Computed values

Calculations on Mg4Se2STe (space group I-42m) with PET-OMat-S (machine-learned potential) yield a K0 of 46 GPa. Calculations on GaBr2I (space group C2/m) with HSE06+D3 yield a K0 of 14 GPa. Calculations on CoMn (space group Cmmm) with PET-OMat-S (machine-learned potential) (remark: not the ground state) yield a K0 of 129 GPa. Calculations on Ga3CuZr2 (space group R-3m) with PET-OMat-S (machine-learned potential) yield a K0 of 116 GPa. Calculations on Ni2Fe (space group P2/m) with MACE-MPA-0 (machine-learned potential) yield a K0 of 190 GPa. With MACE-MPA-0 (machine-learned potential), we obtain for MnFeCoNi (space group I-4m2) a K0 of 128 GPa. With GGA-PBEsol, we obtain for CdRh3La2 (space group R-3m) (constrained to the La2Rh3Zn lattice) a K0 of 161 GPa. Calculations on Zn2Ni5Cu (space group I4/mmm) with MACE-MPA-0 (machine-learned potential) yield a K0 of 155 GPa. With PET-OMAD-S (machine-learned potential), we obtain for Ag3Ga (space group Pm-3m) a K0 of 99 GPa. Calculations on TlSrO6I (space group P312) with HSE yield a K0 of 85 GPa. Calculations on Ag3Co (space group Pm-3m) with AM05 yield a K0 of 129 GPa. Calculations on perovskite GaYO3 (space group Pnma) with MACE-MPA-0+D3(BJ) (machine-learned potential) yield a K0 of 188 GPa. With GGA-PBEsol, we obtain for Ga2Lu (space group P6/mmm) a K0 of 86 GPa. Calculations on IrAg2Br6 (space group R-3) (constrained to the Ag2IrCl6 lattice) with r2SCAN+D3(BJ) yield a K0 of 65 GPa. With PET-OMat-S (machine-learned potential), we obtain for Pb3NiEu (space group I4mm) a K0 of 48 GPa. With r²SCAN, we obtain for SnSc3 (space group Pm-3m) (constrained to the Ti3Sn lattice) a K0 of 153 GPa.